Simulation summary

| compound | space group | system | functional | ionization energy [eV] | measured |
|---|---|---|---|---|---|
| LuVO3 | Pnma | (100) surface, 11.1 Å film | r2SCAN | 3.73 | - |
| GeAs₂Te₄ | R3̄m, No. 166 | atomically thin sheet, 1L nanosheet | HSE06 | 4.90 | - |
| ZnGeO3 | Pnma | (001) surface, 5.0 Å film | r2SCAN | 6.86 | - |
| Zr₃S₅Te | - | atomically thin sheet | r2SCAN | 6.27 | - |
| Pb₃Sn₂STe₄ | R3m, No. 160 | (112̄0)-oriented surface, 6.7 Å thick film | HSE06 | 4.69 | - |
| BeTl₂SiTe₄ | - | film with its surfaces parallel to the (100) planes, thickness t ≈ 8 Å (ordered-cell indices), Se substitution at the outermost Te sites | HSE06 | 6.16 | - |
| CdHg4SSe4 | I-4m2 | (100) surface, 8.6 Å film | vdW-DF2 | 5.70 | - |
| Ca₂HgBr₆ | C2/m, No. 12 | atomically thin sheet, 1L nanosheet | TASK | 7.67 | - |
| Rb₂MgClBr₃ | Immm, No. 71 | (100)-oriented surface, 10.0 Å thick film | HSE12+SOC | 6.56 | - |
| Cd₂SnGeP₄ | I4̄, No. 82 | (100)-oriented surface, 14.5 Å thick film | MS0 | 5.15 | - |
| CdClI | - | Br_{Cl} center in a sheet, 1 out of 12 | r2SCAN | 6.77 | - |
| In₂GaAlTe₄ | I4̄2m, No. 121 | (100)-oriented surface, 8.3 Å thick film | PBEsol | 5.05 | - |
| Rb₂TeO₂F₄ | - | film with its surfaces parallel to the (110) planes, ~10 Å thick ({10-10} of the parent hexagonal lattice) | LDA | 6.15 | - |
| Pb₄SnS₄Se | Imm2, No. 44 | (010)-oriented surface, 5.9 Å thick film | HISS+SOC | 4.94 | - |
| CaV₂O₆ | C2/c, No. 15 | (001)-oriented surface, 11.1 Å thick film | HISS | 8.68 | - |
| BaPtTe | P6₃/mmc, No. 194 | (112̄0)-oriented surface, 4.6 Å thick film | MGGAC | 3.24 | - |
| Na₃Bi | P3̄c1, No. 165 | (101̄0)-oriented surface, 13.5 Å thick film | r2SCAN | 3.55 | - |
| Zn₂OS | I4̄2d, No. 122 | (110)-oriented surface, 8.7 Å thick film | rMS-RPBEl | 5.76 | - |
| HfSTe | P3m1, No. 156 | atomically thin sheet, number of layers: 3 | r2SCAN+D3(BJ) | 4.78 | - |
| YInI₆ | C2, No. 5 | atomically thin sheet, number of layers: 3 | MS1 | 6.67 | - |
| AgGaS₂ | Pmn2₁, No. 31 | (100)-oriented surface, 3.9 Å thick film | HSE06 | 6.35 | - |
| CdZnSSe | Pmn2₁, No. 31 | (100)-oriented surface, 8.1 Å thick film | HISS | 6.92 | - |
| AlSb | P42/mnm | (100) surface, 7.5 Å film | HSE06 | 4.94 | AlSb (phase not stated): ionisation energy = 5.22 eV (photothreshold) |
| ScNbO₄ | C2/m, No. 12 | (110)-oriented surface, 11.1 Å thick film | LDA | 7.27 | - |
| CdSn4Te5 | I4 | (110) surface, 20.9 Å film | HSE06 | 4.46 | - |
| Si₂CGe | Fmm2, No. 42 | (100)-oriented surface, 5.2 Å thick film | LDA | 5.00 | - |
| Al₅As₃Sb₂ | R3m, No. 160 | (112̄0)-oriented surface, 8.3 Å thick film | HISS+SOC | 5.70 | - |
| ScTaCo2Bi2 | Pmn21 | (110) surface, 7.7 Å film | r2SCAN | 3.78 | - |
| KTlCdSnTe₄ | I222, No. 23 | (010)-oriented surface, 12.6 Å thick film | optB88-vdW | 5.57 | - |
| MgS₂ | Pa3̄, No. 205 | (110)-oriented surface, 8.6 Å thick film | TPSS | 5.35 | - |
| CdHgS2 | - | (100) film, about 10 Å thick ({110} on the underlying cubic axes), with Se for the outermost S | HSE06 | 6.01 | - |
| LaInOSe₂ | P4/nmm, No. 129 | (100)-oriented surface, 8.2 Å thick film | BLYP | 4.18 | - |